DFT results

Crystal; Symmetry; System; Method; Remark; Result
Ba₂F₅; Ibam; Se atom occupying a F lattice site (SeF) (site 2 of 3), 1/20 substitution; HSE06 hybrid DFT; doubtful: the average over energy may be far from the value at the Fermi level itself, and can even change the other way; near-Fermi-level density of states (DOS, window half-width ≈ 0.4 eV) 0.101 states/eV per atom
LaRh₂SbAs; P4/nmm; (100) surface, film 6.6 angstroms in thickness; MS1; -; near-Fermi-level density of states (DOS, window half-width ≈ 0.2 eV) 0.683 states/eV per atom
Ti₂Cr₂CN₃; R-3m; (11-20) surface, film 5.9 angstroms in thickness; HSE06 hybrid DFT; doubtful: it includes the strain energy of another functional's geometry; surface energy γ 2.8 J/m2
Rb₂CoF₄; I4/mmm; (001) surface, film 20.5 angstroms in thickness; r2SCAN meta-GGA; -; net spin moment 0.4 μB/atom
Sn₂Pt₃S₂Se₈; P3m1; neutral Sn-on-Se antisite (SnSe) (site 1 of 8), relative to the pure elements, supercell of 45 atoms; r²SCAN+D3(BJ); -; defect formation energy 1.6 eV
WTi₂VO₈; Cmmm; (100) surface, film 9.8 angstroms in thickness; HSE06 hybrid DFT; not the ground state; calculated bandgap 1.0 eV
Y₄SiSb₂; I-42d; Pb atom occupying a Sb lattice site (PbSb), 1/8 substitution; r2SCAN meta-GGA; -; substitutional energy 1.1 eV
Zr₆S₃Se₈Cl; -; atomically thin sheet, middle impurity pair; mTASK; -; largest local magnetic moment (spin contribution) 0.008 μ_B